Calculated properties

| Formula | Space group | Case | Method | Result |
|---|---|---|---|---|
| tetragonal rutile O2V | - | (100) surface, 11.3 Å thin film | PBEsol | ⟨dNN⟩ 1.840 Å; film thickness (nucleus to nucleus) 11.02 Å; minimum nearest-neighbour distance 1.739 Å |
| SnGeBi4Te8 | C2/m | sheet, 2 layers | r2SCAN+rVV10 | ⟨dNN⟩ 3.039 Å; out-of-plane distance between the outermost atoms 25.20 Å; mean spacing of neighbouring layers 14.08 Å |
| MoP | P-6m2 | (11-20) surface, 9.7 Å film | PBE | ⟨dNN⟩ 2.428 Å; film thickness (nucleus to nucleus) 8.403 Å; minimum nearest-neighbour distance 2.378 Å |
| Si2TaTi | Immm | (100) surface, 3.6 Å thin film | PBE | ⟨dNN⟩ 2.553 Å; film thickness (nucleus to nucleus) 1.941 Å; minimum nearest-neighbour distance 2.544 Å |
| C2CoY | Amm2 | (010) surface, 4.5 Å thin film | PBE | ⟨dNN⟩ 1.761 Å; film thickness (nucleus to nucleus) 3.241 Å; minimum nearest-neighbour distance 1.359 Å |
| L11 CuNi | R-3m | (10-10) surface, 4.4 Å thin film | PBE | ⟨dNN⟩ 2.409 Å; film thickness (nucleus to nucleus) 3.430 Å; minimum nearest-neighbour distance 2.368 Å |
| Ge5SiW3 | Fmm2 | (010) surface, 14.1 Å thin film | PBE | ⟨dNN⟩ 2.599 Å; film thickness (nucleus to nucleus) 12.11 Å; minimum nearest-neighbour distance 2.500 Å |
| α-Bi | - | (0001) surface, 15.5 Å thin film | r2SCAN | ⟨dNN⟩ 3.073 Å; film thickness (nucleus to nucleus) 14.11 Å; minimum nearest-neighbour distance 3.072 Å |
| 2H-CuGaO2 | P63/mmc | (11-20) surface, 7.6 Å film | PBE | ⟨dNN⟩ 1.878 Å; film thickness (nucleus to nucleus) 6.151 Å; minimum nearest-neighbour distance 1.848 Å |
| AgCoO2 | R-3m | (11-20) surface, 5.7 Å thin film | PBEsol | ⟨dNN⟩ 1.891 Å; film thickness (nucleus to nucleus) 4.184 Å; minimum nearest-neighbour distance 1.810 Å |
| MgO2Zn | Cm | (010) surface, 8.2 Å thin film | PBEsol | ⟨dNN⟩ 1.922 Å; film thickness (nucleus to nucleus) 6.557 Å; minimum nearest-neighbour distance 1.854 Å |
| Co2Ni2Pt | R3m | (11-20) surface, 5.1 Å thin film | PBEsol | ⟨dNN⟩ 2.366 Å; film thickness (nucleus to nucleus) 4.106 Å; minimum nearest-neighbour distance 2.301 Å |
| CdZnTe2 | Cm | (010) surface, 11.1 Å film | r2SCAN | ⟨dNN⟩ 2.666 Å; film thickness (nucleus to nucleus) 9.474 Å; minimum nearest-neighbour distance 2.582 Å |
| AlN5Sc4 | C2/m | (110) surface, 8.8 Å thin film | PBEsol | ⟨dNN⟩ 2.029 Å; film thickness (nucleus to nucleus) 7.971 Å; minimum nearest-neighbour distance 1.859 Å |
| WSSe | Cm | sheet, 2 layers | PBE+D3(BJ) | ⟨dNN⟩ 2.451 Å; out-of-plane distance between the outermost atoms 9.570 Å; mean spacing of neighbouring layers 6.205 Å |
| HfSi2 | - | (110)-oriented film, about 11 Å thick, with niobium in place of the outermost hafnium | PBE | ⟨dNN⟩ 2.525 Å; out-of-plane distance between the outermost atoms 9.267 Å; minimum distance d_min from a substitution site to any atom in the rest of the slab 2.533 Å |
| MoS6W2 | Cm | freestanding sheet, 1L | PBE+D3(BJ) | ⟨dNN⟩ 2.406 Å; out-of-plane distance between the outermost atoms 3.150 Å; lattice parameter a 3.157 Å; cell length b 16.41 Å |
| Mo | Im-3m | (111) surface, 4.6 Å thin film | PBE | ⟨dNN⟩ 2.466 Å; film thickness (nucleus to nucleus) 3.116 Å; minimum nearest-neighbour distance 2.404 Å |
| Hf2N3Ti | Immm | (001) surface, 18.7 Å thin film | PBEsol | ⟨dNN⟩ 2.158 Å; film thickness (nucleus to nucleus) 17.00 Å; minimum nearest-neighbour distance 2.044 Å |
| Sb2SnTe4 | R-3m | freestanding sheet, 2 monolayers | r2SCAN+rVV10 | ⟨dNN⟩ 3.058 Å; out-of-plane distance between the outermost atoms 25.16 Å; mean spacing of neighbouring layers 14.09 Å |
| NbRu2Ti | P4/mmm | (110) surface, 8.6 Å thin film | PBEsol | ⟨dNN⟩ 2.602 Å; film thickness (nucleus to nucleus) 6.746 Å; minimum nearest-neighbour distance 2.530 Å |
| TaW | - | (010)-oriented film, approx. thickness: 9 Å, orientation: {110} (parent cubic basis), substitution: Al for outermost Ta | PBE | ⟨dNN⟩ 2.693 Å; out-of-plane distance between the outermost atoms 7.105 Å; minimum distance d_min from a substitution site to any atom in the rest of the slab 2.807 Å |
| phenacite-type Ge3N4 | - | (0001) surface, 7.7 Å thin film | PBEsol | ⟨dNN⟩ 1.812 Å; film thickness (nucleus to nucleus) 6.901 Å; minimum nearest-neighbour distance 1.746 Å |
| Cl2CsI | R-3m | (11-20) surface, 15.0 Å thin film | LDA | ⟨dNN⟩ 2.763 Å; film thickness (nucleus to nucleus) 12.24 Å; minimum nearest-neighbour distance 2.527 Å |